Simulation summary

NbS$_2$ (space group R$\bar{3}$m) by r2SCAN+rVV10 => DOS near E$_F$ (about ±0.2 eV) 0.612 states/eV per atom, average electron speed at the Fermi level 4.404 10⁵ m/s
CuNCO (space group Cmcm) by r2SCAN+rVV10 => harmonic mean of the directional hole effective masses 1.113 m_e, Voigt–Reuss–Hill shear modulus 14.88 GPa, Young's modulus (Voigt–Reuss–Hill average) 38.24 GPa, Poisson's ratio ν$_H$ in the Hill approximation 0.285